- PdHF6 (C2/c), temperature: 300: Boltzmann equation in r2SCAN+rVV10 mean fractional phonon linewidth ⟨Γ/ω⟩ at T = 300 K from r²SCAN 8.4 %
- Ag2CdGeTe4 (I-42m), temperature: 300: Boltzmann equation in r2SCAN mean fractional phonon linewidth ⟨Γ/ω⟩ at T = 300 K from r²SCAN 5.1 %, ratio of coherence conductivity κc to total lattice thermal conductivity κL at 300 K (BTE with the r2SCAN functional) 8.39 %
- TaMn2Se6 (C2/m), temperature: 300: Boltzmann equation in r2SCAN mean fractional phonon linewidth ⟨Γ/ω⟩ at T = 300 K from r²SCAN 2.9 %, wave-like tunneling fraction of the lattice thermal conductivity at 300 K calculated with r2SCAN 7.90 %
- SnZnCuAgTe4 (I-4): Boltzmann equation in r2SCAN mean fractional phonon linewidth ⟨Γ/ω⟩ at T = 300 K from r²SCAN 2.1 %
- Ag2BaSiSe4 (I222), temperature: 300: Boltzmann equation in r2SCAN mean fractional phonon linewidth ⟨Γ/ω⟩ at T = 300 K from r²SCAN 11.7 %
- SnV2O6 (P42/mnm), temperature: 300: Boltzmann equation in r2SCAN mean fractional phonon linewidth ⟨Γ/ω⟩ at T = 300 K from r²SCAN 3.5 %, ratio of coherence conductivity κc to total lattice thermal conductivity κL at 300 K (BTE with the r2SCAN functional) 12.75 %
- FeTaO4 (P2/c), temperature: 300: Boltzmann equation in r2SCAN mean fractional phonon linewidth ⟨Γ/ω⟩ at T = 300 K from r²SCAN 2.1 %, ratio of coherence conductivity κc to total lattice thermal conductivity κL at 300 K (BTE with the r2SCAN functional) 5.63 %
- ZnCa3O4 (Cm): Boltzmann equation in r2SCAN mean fractional phonon linewidth ⟨Γ/ω⟩ at T = 300 K from r²SCAN 9.0 %
- Ag2SiS3 (P21/c): Boltzmann equation in r2SCAN mean fractional phonon linewidth ⟨Γ/ω⟩ at T = 300 K from r²SCAN 16.6 %
- orthorhombic CrVO4 (Cmcm), temperature: 300: Boltzmann equation in r2SCAN mean fractional phonon linewidth ⟨Γ/ω⟩ at T = 300 K from r²SCAN 0.6 %, wave-like tunneling fraction of the lattice thermal conductivity at 300 K calculated with r2SCAN 0.76 %
- Sc2SiTe (R-3m): Boltzmann equation in r2SCAN mean fractional phonon linewidth ⟨Γ/ω⟩ at T = 300 K from r²SCAN 0.8 %
- PdCuS2 (Pmna): Boltzmann equation in r2SCAN mean fractional phonon linewidth ⟨Γ/ω⟩ at T = 300 K from r²SCAN 0.8 %
- Gd2O3 (Ia-3): Boltzmann equation in r2SCAN mean fractional phonon linewidth ⟨Γ/ω⟩ at T = 300 K from r²SCAN 1.5 %
- ScAsS (P21/m), temperature: 300: Boltzmann equation in r2SCAN mean fractional phonon linewidth ⟨Γ/ω⟩ at T = 300 K from r²SCAN 1.0 %, ratio of coherence conductivity κc to total lattice thermal conductivity κL at 300 K (BTE with the r2SCAN functional) 1.90 %
- Ag2S (Cmcm): Boltzmann equation in r2SCAN mean fractional phonon linewidth ⟨Γ/ω⟩ at T = 300 K from r²SCAN 48.3 %
- Hf7CeO16 (P-1): Boltzmann equation in r2SCAN mean fractional phonon linewidth ⟨Γ/ω⟩ at T = 300 K from r²SCAN 1.9 %
- InGdO3 (P63cm): Boltzmann equation in r2SCAN mean fractional phonon linewidth ⟨Γ/ω⟩ at T = 300 K from r²SCAN 1.9 %
- Mg5CdO6 (P-3m1), temperature: 300: Boltzmann equation in r2SCAN mean fractional phonon linewidth ⟨Γ/ω⟩ at T = 300 K from r²SCAN 1.2 %, ratio of coherence conductivity κc to total lattice thermal conductivity κL at 300 K (BTE with the r2SCAN functional) 8.19 %
- MnCd4Te5 (I-4): Boltzmann equation in r2SCAN mean fractional phonon linewidth ⟨Γ/ω⟩ at T = 300 K from r²SCAN 2.1 %
- matlockite (PbClF): Boltzmann equation in r2SCAN mean fractional phonon linewidth ⟨Γ/ω⟩ at T = 300 K from r²SCAN 10.7 %
- LaNa3O3 (P-31m), temperature: 300: Boltzmann equation in r2SCAN mean fractional phonon linewidth ⟨Γ/ω⟩ at T = 300 K from r²SCAN 20.9 %
- ZnCa4O5 (I4): Boltzmann equation in r2SCAN mean fractional phonon linewidth ⟨Γ/ω⟩ at T = 300 K from r²SCAN 11.6 %
- LuLiO2 (I41/amd): Boltzmann equation in r2SCAN mean fractional phonon linewidth ⟨Γ/ω⟩ at T = 300 K from r²SCAN 21.4 %
- MnV2O5 (Cmcm), temperature: 300: Boltzmann equation in r2SCAN mean fractional phonon linewidth ⟨Γ/ω⟩ at T = 300 K from r²SCAN 3.1 %, wave-like tunneling fraction of the lattice thermal conductivity at 300 K calculated with r2SCAN 8.74 %